Q: What does SevenNet-0 (machine-learned potential) give for a (110) slab of zinc-blende Si0.5Ge0.5 (11.9-Å-thick slab passivated with hydrogen)?
A: The surface energy relative to the bulk and H2 molecules is 0.138 J/m².

Q: What does GGA-PBEsol give for the (11-20) surface of Ge2Sn (P-3m1) (6.3 Å film, hydrogen-capped)?
A: The surface energy relative to the bulk and H2 molecules is 0.373 J/m².

Task: estimate the r²SCAN result for a (001) slab of Si (4.1-Å-thick slab passivated with hydrogen).
Answer: surface energy relative to the bulk and H2 molecules 0.507 J/m²

Q: What does GGA-PBE give for a (11-20) slab of SnSi2 (P3m1) (8.3-Å-thick slab passivated with hydrogen)?
A: The surface energy relative to the bulk and H2 molecules is 0.129 J/m².

Q: What does GGA-PBE give for a (010) slab of ordered Ge0.25Si0.75 (Pmn21) (7.8-Å-thick slab passivated with hydrogen) (remark: doubtful: it includes the strain energy of another functional's geometry)?
A: The surface energy relative to the bulk and H2 molecules is 0.216 J/m².

Q: What does GGA-PBE give for a (0001) slab of 4H-Ge (20.0-Å-thick slab passivated with hydrogen)?
A: The surface energy relative to the bulk and H2 molecules is 0.239 J/m².

Task: estimate the PET-OMat-S (machine-learned potential) result for a (110) slab of cubic diamond (C) (20.1-Å-thick slab passivated with hydrogen).
Answer: surface energy relative to the bulk and H2 molecules -0.987 J/m²

Task: estimate the GGA-PBEsol result for the (11-20) surface of SnGe3 (R3m) (4.2 Å film, hydrogen-capped).
Answer: surface energy relative to the bulk and H2 molecules 0.350 J/m²

Task: estimate the GGA-PBE result for the (100) surface of GeSi5 (Imm2) (7.8 Å film, hydrogen-capped).
Answer: surface energy relative to the bulk and H2 molecules 0.169 J/m²

Task: estimate the GGA-PBEsol result for the (11-20) surface of Si3Ge2Sn (P3m1) (6.0 Å film, hydrogen-capped).
Answer: surface energy relative to the bulk and H2 molecules 0.216 J/m²

Task: estimate the MACE-MPA-0 (machine-learned potential) result for a (10-10) slab of wurtzite SnC (9.2-Å-thick slab passivated with hydrogen).
Answer: surface energy relative to the bulk and H2 molecules -0.547 J/m²

Q: What does GGA-PBE give for a (100) slab of Ge2Si (C2/m) (17.8-Å-thick slab passivated with hydrogen) (remark: doubtful: it includes the strain energy of another functional's geometry)?
A: The surface energy relative to the bulk and H2 molecules is 0.272 J/m².

Q: What does PET-MAD-S 1.6 (machine-learned potential) give for a (11-20) slab of ordered Sn0.25Si0.25Ge0.5 (R3m) (4.2-Å-thick slab passivated with hydrogen)?
A: The surface energy relative to the bulk and H2 molecules is 0.345 J/m².

Task: estimate the GGA-PBE result for a (110) slab of zinc-blende SiC (4.6-Å-thick slab passivated with hydrogen).
Answer: surface energy relative to the bulk and H2 molecules -0.083 J/m²

Q: What does MACE-MPA-0 (machine-learned potential) give for a (11-20) slab of ordered Sn0.25Si0.75 (R3m) (10.2-Å-thick slab passivated with hydrogen)?
A: The surface energy relative to the bulk and H2 molecules is 0.058 J/m².

Q: What does r²SCAN give for the (110) surface of alpha-Sn (Fd-3m) (4.7 Å film, hydrogen-capped) (remark: doubtful: it includes the strain energy of another functional's geometry)?
A: The surface energy relative to the bulk and H2 molecules is 0.468 J/m².